Relaxed structures from a DFT study of In on Al's site at the perfect basal screw dislocation in AlN (P63mc)

They can include metastable forms and reference structures, such as a clean host or a free molecule. Learned potentials proposed many of the starting structures, and made any amorphous part.

The defect in the dipole's cell (Al287InN288, charge -2), relaxed in r2SCAN:
576
Lattice="16.2484 -14.9327 1.5532 16.1962 14.9327 -1.5536 0 0 12.4276" pbc="T T T"
N 22.726 7.165 -0.617
Al 10.127 7.761 -0.62
Al 22.745 5.236 -0.518
Al 11.93 10.236 -0.483
Al 11.942 5.282 -0.387
N 11.926 7.176 -0.45
Al 15.526 7.771 -0.358
Al 20.936 7.758 -0.449
N 15.526 9.664 -0.376
N 20.932 9.664 -0.443
Al 17.32 10.255 -0.358
N 15.534 4.692 -0.265
N 20.927 4.708 -0.326
Al 17.329 5.289 -0.262
N 17.32 7.185 -0.349
N 17.318 12.151 -0.299
Al 15.522 12.743 -0.293
N 22.637 2.184 -0.191
N 11.925 2.187 -0.15
N 17.304 2.204 -0.064
Al 15.525 2.794 -0.102
Al 20.909 2.8 -0.14
N 15.553 -0.291 0.142
Al 17.342 0.306 0.129
N 20.925 -0.306 0.218
Al 11.957 0.285 0.173
N 3.778 2.195 0.171
Al 29.064 2.802 0.153
N 17.354 -2.78 0.305
Al 15.564 -2.187 0.279
Al 22.706 0.34 0.305
N 11.965 -2.796 0.368
Al 20.958 -2.192 0.393
N 10.198 -0.315 0.362
Al 10.176 -2.203 0.514
Al 7.444 2.777 0.509
N 10.169 -5.272 0.64
Al 22.761 -4.676 0.609
N 22.743 -2.79 0.581
N 7.443 4.672 0.571
Al 25.435 5.332 0.672
N 26.379 -5.28 0.886
Al 9.226 5.266 0.943
N 9.215 7.161 0.92
Al 23.63 7.77 0.912
Al 6.53 -4.677 0.95
N 6.518 -2.774 0.97
Al 26.39 -2.226 0.954
N 26.448 -0.392 0.997
N 25.221 1.869 1.009
N 28.188 -2.822 1.148
N 23.666 4.696 1.055
N 20.018 7.188 1.125
Al 12.832 7.767 1.113
N 12.834 9.653 1.085
Al 20.022 10.248 1.125
Al 4.726 -2.205 1.174
N 9.177 2.179 1.24
N 12.846 4.685 1.196
Al 20.032 5.288 1.228
N 14.627 7.178 1.197
Al 18.226 7.77 1.195
N 18.223 9.668 1.19
Al 14.623 10.255 1.176
N 14.626 12.147 1.245
Al 6.48 0.313 1.302
Al 28.15 0.288 1.314
Al 23.603 2.761 1.277
N 18.23 4.701 1.3
Al 14.638 5.283 1.271
Al 18.219 12.738 1.263
N 4.717 -0.306 1.366
N 31.781 -0.294 1.395
Al 1.116 0.3 1.439
Al 12.838 2.791 1.39
N 14.622 2.198 1.468
N 19.996 2.207 1.469
Al 18.224 2.799 1.463
N 14.667 -12.73 1.654
Al 18.246 -12.137 1.68
N 12.872 -0.302 1.743
N 18.244 -0.29 1.706
Al 14.652 0.298 1.677
Al 20.038 0.314 1.732
N 28.133 2.214 1.694
N 18.267 -10.238 1.829
Al 14.677 -9.644 1.843
N 14.665 -2.779 1.848
Al 18.261 -2.185 1.85
Al 4.685 2.799 1.766
N 12.895 -10.229 1.912
Al 20.056 -9.645 1.918
N 14.675 -7.744 1.916
Al 18.265 -7.159 1.928
N 18.265 -5.265 1.925
Al 14.67 -4.673 1.923
N 20.048 -2.785 1.947
Al 12.87 -2.199 1.893
Al 9.221 0.264 1.908
N 6.438 2.167 1.928
N 20.057 -7.754 2.011
Al 12.88 -7.145 1.991
N 12.879 -5.254 2.01
Al 20.063 -4.676 1.996
N 23.652 -0.316 1.964
N 9.236 -2.783 2.112
Al 23.672 -2.179 2.149
Al 26.351 2.864 2.059
Al 6.51 5.262 2.113
N 9.228 -7.704 2.213
Al 23.67 -7.176 2.223
N 23.672 -5.283 2.186
Al 9.248 -4.691 2.208
N 26.399 4.754 2.155
Al 25.465 -4.68 2.425
Al 25.399 0.463 2.402
N 7.445 -5.254 2.483
N 25.452 -2.798 2.475
Al 7.452 -2.2 2.512
N 10.157 4.674 2.546
N 22.719 7.187 2.497
Al 10.129 7.762 2.488
Al 22.734 5.278 2.617
Al 11.918 10.262 2.619
N 3.816 -2.785 2.728
Al 29.076 -2.187 2.724
N 7.499 -0.3 2.714
Al 11.942 5.281 2.72
N 11.925 7.173 2.658
Al 15.528 7.772 2.749
Al 20.929 7.766 2.662
N 15.527 9.666 2.732
N 20.93 9.67 2.666
Al 17.321 10.256 2.749
Al 10.152 2.791 2.781
N 15.538 4.692 2.842
N 20.931 4.71 2.789
Al 17.334 5.287 2.844
N 17.322 7.184 2.758
N 17.317 12.152 2.809
Al 15.521 12.745 2.815
N 29.1 -0.294 2.852
N 22.664 2.199 2.948
N 2.024 -0.296 2.969
Al 3.805 0.304 2.967
Al 30.868 0.302 2.962
N 11.925 2.187 2.957
N 17.318 2.206 3.039
Al 15.533 2.794 3.003
Al 20.918 2.804 2.992
N 17.356 -12.734 3.21
Al 15.569 -12.134 3.213
N 15.557 -0.289 3.247
Al 17.348 0.308 3.234
Al 29.09 2.817 3.24
N 20.936 -0.296 3.332
Al 11.957 0.285 3.28
N 3.78 2.195 3.278
N 15.584 -10.234 3.377
Al 17.369 -9.643 3.39
N 17.357 -2.777 3.41
Al 15.566 -2.186 3.385
Al 22.724 0.329 3.421
N 20.963 -10.237 3.47
Al 11.981 -9.621 3.49
N 11.969 -7.722 3.549
N 17.368 -7.748 3.473
Al 15.575 -7.155 3.467
N 15.573 -5.26 3.475
Al 17.367 -4.671 3.47
N 11.966 -2.79 3.476
Al 20.961 -2.187 3.5
N 10.197 -0.314 3.469
Al 20.967 -7.167 3.581
N 20.968 -5.274 3.564
Al 11.966 -4.682 3.569
Al 10.175 -2.202 3.621
N 25.413 2.359 3.579
Al 7.444 2.778 3.616
Al 10.162 -7.154 3.739
Al 22.763 -4.671 3.717
N 22.745 -2.783 3.693
N 7.443 4.673 3.678
N 22.757 -7.775 3.751
N 10.171 -5.252 3.753
Al 25.445 5.282 3.762
N 26.381 -5.282 3.995
Al 26.368 -2.129 4.042
Al 9.226 5.266 4.05
N 9.215 7.161 4.027
Al 23.641 7.761 4.025
Al 6.531 -4.677 4.061
N 6.518 -2.774 4.08
N 26.395 -0.245 4.084
N 28.163 -2.78 4.246
N 23.66 4.732 4.173
N 20.017 7.19 4.234
Al 12.829 7.774 4.216
N 12.829 9.664 4.184
Al 20.02 10.251 4.234
Al 4.726 -2.205 4.282
N 9.177 2.18 4.348
N 12.846 4.685 4.303
Al 20.033 5.29 4.342
N 14.624 7.181 4.302
Al 18.225 7.771 4.303
N 18.222 9.669 4.297
Al 14.62 10.259 4.281
N 14.619 12.153 4.35
Al 6.48 0.314 4.409
Al 28.153 0.32 4.403
Al 23.737 2.805 4.37
N 18.232 4.702 4.409
Al 14.636 5.285 4.375
Al 18.218 12.739 4.371
N 4.717 -0.306 4.474
N 31.778 -0.291 4.503
Al 1.116 0.301 4.546
Al 12.838 2.792 4.495
N 14.622 2.198 4.57
N 20.007 2.211 4.583
Al 18.23 2.801 4.573
N 14.677 -12.728 4.745
Al 18.249 -12.136 4.787
N 12.873 -0.3 4.849
N 18.246 -0.288 4.812
Al 14.653 0.298 4.782
Al 20.038 0.318 4.841
N 28.213 2.224 4.774
N 18.269 -10.237 4.935
Al 14.684 -9.636 4.946
Al 4.685 2.8 4.874
N 12.901 -10.215 5.008
Al 20.057 -9.645 5.024
N 14.678 -7.739 5.02
Al 18.266 -7.158 5.035
N 18.265 -5.265 5.031
Al 14.671 -4.673 5.029
N 14.666 -2.779 4.954
Al 12.871 -2.196 5.001
Al 18.262 -2.184 4.956
Al 9.221 0.266 5.015
N 6.438 2.168 5.035
Al 26.458 2.895 4.974
N 20.058 -7.754 5.117
Al 12.881 -7.148 5.093
N 12.88 -5.256 5.113
Al 20.062 -4.676 5.101
N 20.046 -2.785 5.05
N 23.695 -0.276 5.07
N 9.235 -2.777 5.221
Al 23.675 -2.164 5.25
Al 6.51 5.263 5.22
N 9.241 -7.734 5.304
Al 23.673 -7.175 5.328
N 23.678 -5.282 5.29
Al 9.248 -4.682 5.32
N 26.431 4.777 5.257
Al 25.467 -4.663 5.521
N 7.451 -5.258 5.592
N 25.458 -2.771 5.568
Al 7.452 -2.196 5.62
Al 25.462 0.383 5.643
N 22.72 7.185 5.609
Al 10.127 7.767 5.592
N 10.157 4.675 5.653
Al 22.74 5.267 5.735
Al 11.92 10.258 5.726
N 3.815 -2.783 5.836
Al 29.067 -2.179 5.827
N 7.498 -0.298 5.822
Al 11.941 5.285 5.826
N 11.923 7.179 5.763
Al 20.931 7.767 5.769
N 15.523 9.668 5.837
N 20.931 9.671 5.773
Al 10.152 2.792 5.888
N 15.533 4.693 5.946
N 20.934 4.709 5.902
Al 17.327 5.289 5.948
N 17.317 7.186 5.863
Al 15.525 7.774 5.854
Al 17.318 10.257 5.856
N 17.315 12.153 5.915
Al 15.517 12.746 5.922
N 29.083 -0.287 5.956
N 22.702 2.187 6.046
N 2.023 -0.295 6.076
Al 3.804 0.304 6.074
Al 30.861 0.302 6.07
N 11.925 2.188 6.063
N 17.307 2.204 6.137
Al 15.527 2.796 6.106
Al 20.948 2.8 6.106
N 17.356 -12.733 6.315
Al 15.569 -12.134 6.319
Al 17.345 0.307 6.34
N 25.474 2.225 6.334
Al 29.099 2.807 6.348
N 15.556 -0.291 6.353
N 20.932 -0.302 6.434
Al 11.958 0.287 6.386
N 3.779 2.195 6.385
N 15.583 -10.234 6.482
Al 17.369 -9.644 6.497
N 17.356 -2.778 6.515
Al 15.566 -2.187 6.492
Al 22.713 0.326 6.521
N 20.963 -10.236 6.578
Al 12.004 -9.608 6.601
N 17.368 -7.749 6.579
Al 15.574 -7.154 6.575
N 15.573 -5.26 6.582
Al 17.366 -4.672 6.577
N 11.966 -2.793 6.582
Al 20.958 -2.193 6.604
N 10.198 -0.312 6.576
N 11.982 -7.714 6.656
Al 20.966 -7.17 6.687
N 20.966 -5.279 6.669
Al 11.966 -4.688 6.676
Al 10.177 -2.199 6.729
Al 7.443 2.778 6.723
Al 10.167 -7.17 6.836
Al 22.761 -4.68 6.816
N 22.741 -2.796 6.781
N 7.442 4.673 6.784
N 22.758 -7.774 6.857
N 10.171 -5.262 6.856
Al 25.45 5.288 6.855
N 26.376 -5.272 7.099
N 9.214 7.163 7.132
Al 23.642 7.765 7.129
Al 6.532 -4.678 7.167
N 6.518 -2.774 7.186
Al 26.369 -2.174 7.162
N 26.391 -0.303 7.227
Al 9.226 5.268 7.156
N 23.687 4.68 7.264
N 20.01 7.191 7.336
Al 12.828 7.774 7.323
N 12.828 9.664 7.292
Al 20.019 10.25 7.34
N 28.167 -2.787 7.355
Al 4.726 -2.204 7.389
N 12.845 4.686 7.409
Al 20.019 5.291 7.442
N 14.623 7.181 7.408
Al 18.221 7.773 7.408
N 18.221 9.67 7.403
Al 14.62 10.257 7.389
Al 6.479 0.315 7.516
Al 28.149 0.295 7.524
N 9.176 2.18 7.455
Al 23.802 2.699 7.514
N 18.219 4.702 7.512
Al 14.635 5.285 7.482
N 14.62 12.149 7.458
Al 18.217 12.739 7.477
N 4.716 -0.306 7.581
N 31.773 -0.292 7.61
Al 12.837 2.792 7.602
Al 1.112 0.301 7.654
N 14.621 2.198 7.676
N 19.972 2.205 7.666
Al 18.209 2.801 7.668
N 14.684 -12.731 7.854
Al 18.248 -12.136 7.895
N 18.24 -0.293 7.917
Al 14.652 0.298 7.888
Al 20.032 0.315 7.947
N 28.187 2.197 7.868
Al 26.406 2.801 7.903
N 18.267 -10.237 8.043
N 12.872 -0.301 7.956
Al 4.684 2.799 7.982
N 12.907 -10.225 8.121
Al 14.686 -9.639 8.057
Al 20.056 -9.645 8.132
N 14.678 -7.741 8.128
Al 18.265 -7.16 8.142
N 18.264 -5.268 8.138
Al 14.671 -4.674 8.136
N 14.665 -2.78 8.061
Al 12.871 -2.197 8.107
Al 18.26 -2.187 8.062
Al 9.221 0.266 8.122
N 6.437 2.168 8.143
N 20.057 -7.755 8.224
Al 12.881 -7.15 8.206
N 12.88 -5.258 8.222
Al 20.061 -4.682 8.207
N 20.045 -2.793 8.154
N 23.631 -0.338 8.162
N 9.236 -2.777 8.326
N 26.414 4.692 8.34
Al 6.509 5.262 8.327
N 9.243 -7.735 8.407
Al 23.67 -7.174 8.436
N 23.671 -5.279 8.399
Al 9.25 -4.682 8.423
Al 23.648 -2.2 8.352
Al 25.464 -4.671 8.634
N 7.454 -5.257 8.699
N 25.446 -2.78 8.685
Al 7.452 -2.197 8.727
Al 25.374 0.297 8.731
N 22.715 7.177 8.7
Al 10.128 7.762 8.7
N 10.157 4.675 8.759
Al 22.73 5.255 8.798
Al 11.917 10.258 8.836
N 3.814 -2.784 8.942
Al 29.068 -2.186 8.939
N 7.498 -0.299 8.928
N 25.061 2.138 8.928
Al 11.941 5.282 8.933
N 11.924 7.174 8.869
Al 20.928 7.763 8.871
N 15.525 9.665 8.943
N 20.93 9.668 8.878
Al 10.152 2.792 8.995
N 20.913 4.714 8.999
N 17.318 7.186 8.971
Al 15.525 7.772 8.961
Al 17.319 10.257 8.963
N 17.316 12.153 9.022
Al 15.519 12.746 9.028
N 29.084 -0.3 9.066
N 22.53 2.144 9.144
N 15.531 4.693 9.054
Al 17.326 5.289 9.056
N 2.021 -0.295 9.183
Al 3.803 0.304 9.181
Al 30.856 0.305 9.178
N 11.925 2.188 9.17
N 17.304 2.204 9.247
Al 15.524 2.795 9.214
Al 20.856 2.809 9.204
N 17.356 -12.734 9.424
Al 15.569 -12.135 9.429
Al 17.343 0.305 9.446
N 15.553 -0.291 9.46
N 20.904 -0.324 9.546
Al 11.957 0.285 9.494
N 3.777 2.195 9.493
Al 29.069 2.807 9.456
N 15.583 -10.235 9.592
Al 17.368 -9.644 9.606
N 17.356 -2.78 9.623
Al 15.565 -2.188 9.599
Al 22.675 0.32 9.617
N 20.962 -10.237 9.685
Al 11.982 -9.634 9.706
N 17.368 -7.75 9.687
Al 15.574 -7.157 9.683
N 15.572 -5.262 9.69
Al 17.366 -4.674 9.684
N 11.966 -2.79 9.688
Al 20.947 -2.202 9.716
N 10.197 -0.313 9.684
N 11.971 -7.731 9.762
Al 20.964 -7.17 9.796
N 20.963 -5.278 9.778
Al 11.967 -4.683 9.782
Al 10.176 -2.201 9.836
Al 7.443 2.778 9.83
Al 10.166 -7.158 9.937
Al 22.758 -4.68 9.932
N 22.736 -2.792 9.905
N 7.442 4.673 9.892
Al 25.448 5.292 9.949
N 22.756 -7.775 9.964
N 10.173 -5.257 9.959
N 26.377 -5.281 10.205
N 9.215 7.16 10.24
Al 23.638 7.754 10.226
Al 6.531 -4.679 10.273
N 6.518 -2.775 10.292
Al 26.364 -2.156 10.276
N 26.371 -0.266 10.329
N 23.669 4.696 10.327
Al 9.226 5.266 10.264
Al 23.743 2.746 10.4
N 20.013 7.193 10.445
Al 12.831 7.767 10.428
N 12.833 9.655 10.395
Al 20.021 10.247 10.447
N 28.161 -2.784 10.466
Al 4.726 -2.206 10.496
N 12.845 4.685 10.517
Al 20.022 5.295 10.55
N 14.625 7.178 10.516
Al 18.222 7.772 10.516
N 18.221 9.669 10.51
Al 14.623 10.255 10.495
Al 6.48 0.314 10.623
Al 28.152 0.291 10.636
N 9.177 2.18 10.562
N 18.221 4.703 10.621
Al 14.636 5.283 10.591
N 14.626 12.145 10.564
Al 18.218 12.738 10.584
N 4.717 -0.307 10.687
N 31.774 -0.29 10.716
Al 12.837 2.792 10.71
Al 1.111 0.301 10.76
N 14.621 2.198 10.786
N 19.954 2.201 10.793
Al 18.199 2.802 10.786
N 14.67 -12.727 10.954
Al 18.244 -12.137 11.004
N 18.231 -0.295 11.028
Al 14.652 0.297 10.996
N 28.261 2.164 10.993
N 12.872 -0.302 11.064
Al 20.022 0.31 11.054
Al 4.684 2.799 11.088
N 12.889 -10.224 11.232
N 18.267 -10.238 11.151
Al 14.675 -9.644 11.163
Al 20.055 -9.646 11.24
N 14.676 -7.744 11.233
Al 18.264 -7.161 11.25
N 18.262 -5.268 11.246
Al 14.67 -4.674 11.243
N 14.666 -2.78 11.168
Al 12.87 -2.199 11.216
Al 18.257 -2.189 11.171
Al 9.221 0.266 11.229
N 6.437 2.167 11.249
N 20.057 -7.755 11.332
Al 12.88 -7.15 11.307
N 12.88 -5.258 11.324
Al 20.059 -4.682 11.318
N 20.041 -2.794 11.27
N 23.675 -0.293 11.284
In 26.184 2.735 11.282
N 9.235 -2.783 11.434
Al 6.509 5.261 11.434
N 9.239 -7.729 11.495
Al 23.669 -7.179 11.543
N 23.671 -5.286 11.506
Al 9.248 -4.691 11.532
Al 23.664 -2.179 11.467
N 26.39 4.902 11.512
Al 25.462 -4.679 11.737
N 7.449 -5.264 11.804
N 25.448 -2.794 11.786
Al 7.453 -2.198 11.833
N 10.158 4.675 11.867
N 3.815 -2.786 12.049
N 7.499 -0.299 12.035
Al 25.412 0.321 11.958
Al 29.073 -2.193 12.053
Al 10.153 2.791 12.102
N 29.096 -0.308 12.182
N 2.023 -0.296 12.288
Al 3.804 0.304 12.287
Al 30.86 0.302 12.288
N 17.346 -12.733 12.532
Al 15.552 -12.138 12.537
N 15.577 -10.237 12.699
Al 17.364 -9.646 12.712
N 20.962 -10.237 12.792
Al 11.988 -9.61 12.824
N 17.365 -7.75 12.794
Al 15.571 -7.158 12.789
N 15.571 -5.263 12.797
Al 17.365 -4.673 12.792
N 11.988 -7.71 12.869
Al 20.966 -7.169 12.903
N 20.966 -5.277 12.886
Al 11.963 -4.694 12.889
Al 10.163 -7.191 13.049
N 22.756 -7.776 13.072
